Calculated properties

Calculations on Sc/V co-doped orthorhombic Pbcn Hf0.5Zr0.5O2 with 9.38% Sc and 9.38% V on the cation sites (fully relaxed Hf13Zr13Sc3V3O64 supercell, one special quasi-random structure) with r²SCAN (remark: not checked against measurements) yield a shortest edge of the pseudocubic cell of 4.898 Å, a middle edge of the pseudocubic cell of 5.180 Å and a longest edge of the pseudocubic cell of 5.706 Å.
Calculations on P42/nmc ZrO2 containing 6.25 cation% La, 6.25 cation% Sc and compensating vacancies on 3.12% of O sites (fully relaxed Zr28La2Sc2O62 supercell, one special quasi-random structure) with r²SCAN (remark: not checked against measurements; the tetragonal cell is distorted, and is tetragonal only on average) yield a shortest edge of the pseudocubic cell of 5.133 Å, a middle edge of the pseudocubic cell of 5.134 Å and a longest edge of the pseudocubic cell of 5.200 Å.
With GGA-PBEsol, we obtain for antipolar orthorhombic (Pbca) Hf0.25Zr0.75O2 with Sc on 12.5% of the cation sites and compensating vacancies on 3.12% of the O sites (stress-free, one quasi-random Zr21Hf7Sc4O62 cell) (remark: not checked against measurements) a shortest edge of the pseudocubic cell of 5.025 Å, a middle edge of the pseudocubic cell of 5.091 Å and a longest edge of the pseudocubic cell of 5.200 Å.
Calculations on the tetragonal (P42/nmc) phase of Hf0.75Zr0.25O2 doped with Mg on 3.12% of cation sites, with 1.56% of the O sites vacant for charge compensation (fully relaxed Hf23Zr8MgO63 supercell, one special quasi-random structure) with LDA (remark: not checked against measurements) yield a shortest edge of the pseudocubic cell of 5.010 Å, a middle edge of the pseudocubic cell of 5.010 Å and a longest edge of the pseudocubic cell of 5.090 Å.
With LDA, we obtain for cation-anion co-doped m-Hf0.5Zr0.5O2 (P21/c), La on 3.12% of cation sites, H on 1.56% of anion sites (fully relaxed Zr16Hf15LaO63H supercell, one special quasi-random structure) (remark: not checked against measurements) a shortest edge of the pseudocubic cell of 5.086 Å, a middle edge of the pseudocubic cell of 5.174 Å and a longest edge of the pseudocubic cell of 5.236 Å.
With r²SCAN, we obtain for Pbcn-Hf0.5Zr0.5O2 containing 6.25 at.% La (cation basis) and 3.12 at.% Cl (anion basis) (fully relaxed Hf15Zr15La2O62Cl2 supercell, one special quasi-random structure) (remark: not checked against measurements) a shortest edge of the pseudocubic cell of 5.041 Å, a middle edge of the pseudocubic cell of 5.264 Å and a longest edge of the pseudocubic cell of 5.687 Å.
With r²SCAN, we obtain for Al/Ta-codoped Hf0.5Zr0.5O2 in the antipolar Pbca phase, 6.25 cation% Al and 6.25 cation% Ta (coherent with the (001) plane of the polar phase at -2% biaxial strain, in its own most stable orientation, one SQS supercell (Hf14Zr14Al2Ta2O64)) (remark: not checked against measurements) a shortest edge of the pseudocubic cell of 4.910 Å, a middle edge of the pseudocubic cell of 5.168 Å and a longest edge of the pseudocubic cell of 5.217 Å.
With HSE06, we obtain for P42/nmc HfO2 containing 3.12 cation% Al, 3.12 cation% Y and compensating vacancies on 1.56% of O sites (fully relaxed Hf30AlYO63 supercell, one special quasi-random structure) (remark: not checked against measurements; the tetragonal cell is distorted, and is tetragonal only on average) a shortest edge of the pseudocubic cell of 5.080 Å, a middle edge of the pseudocubic cell of 5.087 Å and a longest edge of the pseudocubic cell of 5.200 Å.
With HSE06, we obtain for P42/nmc tetragonal Hf0.5Zr0.5O2:(Al,H), Al on 6.25% of cation sites, H on 3.12% of anion sites (fully relaxed Hf15Zr15Al2O62H2 supercell, one special quasi-random structure) (remark: not checked against measurements; the tetragonal cell is distorted, and is tetragonal only on average) a shortest edge of the pseudocubic cell of 5.064 Å, a middle edge of the pseudocubic cell of 5.065 Å and a longest edge of the pseudocubic cell of 5.221 Å.
With r²SCAN, we obtain for La/Ta-codoped Hf0.5Zr0.5O2 in the antipolar Pbca phase, 6.25 cation% La and 6.25 cation% Ta (coherent with the (001) plane of the polar phase at -2% biaxial strain, in its own most stable orientation, one SQS supercell (Hf14Zr14La2Ta2O64)) (remark: not checked against measurements) a shortest edge of the pseudocubic cell of 4.987 Å, a middle edge of the pseudocubic cell of 5.185 Å and a longest edge of the pseudocubic cell of 5.274 Å.
Calculations on vacancy-compensated La-doped HfO2 in the antipolar Pbca structure, 6.25% La on cation sites, 1.56% V_O on O sites (coherent with the (001) plane of the polar phase at -1% biaxial strain, in its own most stable orientation, one SQS supercell (Hf30La2O63)) with r²SCAN (remark: not checked against measurements) yield a shortest edge of the pseudocubic cell of 5.006 Å, a middle edge of the pseudocubic cell of 5.130 Å and a longest edge of the pseudocubic cell of 5.228 Å.
Calculations on polar orthorhombic (Pca21) HfO2 with Ba on 6.25% of the cation sites and compensating vacancies on 3.12% of the O sites (clamped to the polar phase's (001) plane at 0% biaxial strain, in its own lowest orientation, one quasi-random Hf30Ba2O62 cell) with r2SCAN+rVV10 (remark: not checked against measurements) yield a shortest edge of the pseudocubic cell of 5.013 Å, a middle edge of the pseudocubic cell of 5.103 Å and a longest edge of the pseudocubic cell of 5.278 Å.
Calculations on Ca-doped monoclinic HfO2 (P21/c) with 3.12% of cation sites doped, charge-compensating O vacancies on 1.56% of O sites and uncompensated O vacancies on a further 3.12% (fully relaxed Hf31CaO61 supercell, one special quasi-random structure) with r²SCAN (remark: not checked against measurements; a structure wasn't relaxed in its final electronic state) yield a shortest edge of the pseudocubic cell of 5.115 Å, a middle edge of the pseudocubic cell of 5.178 Å and a longest edge of the pseudocubic cell of 5.295 Å.
Calculations on Ba/Ta-codoped ZrO2 in the antipolar Pbca phase, 3.12 cation% Ba and 6.25 cation% Ta (fully relaxed Zr29Ta2BaO64 supercell, one special quasi-random structure) with LDA (remark: not checked against measurements) yield a shortest edge of the pseudocubic cell of 5.000 Å, a middle edge of the pseudocubic cell of 5.046 Å and a longest edge of the pseudocubic cell of 5.222 Å.
With r²SCAN, we obtain for antipolar orthorhombic (Pbca) ZrO2 with Ho on 12.5% of the cation sites and compensating vacancies on 3.12% of the O sites (stress-free, one quasi-random Zr28Ho4O62 cell) (remark: not checked against measurements) a shortest edge of the pseudocubic cell of 5.094 Å, a middle edge of the pseudocubic cell of 5.157 Å and a longest edge of the pseudocubic cell of 5.285 Å.
With r²SCAN, we obtain for P42/nmc tetragonal ZrO2 containing 6.25% yttrium and 3.12% tungsten on the metal sites (fully relaxed Zr29Y2WO64 supercell, one special quasi-random structure) (remark: not checked against measurements) a shortest edge of the pseudocubic cell of 5.107 Å, a middle edge of the pseudocubic cell of 5.122 Å and a longest edge of the pseudocubic cell of 5.222 Å.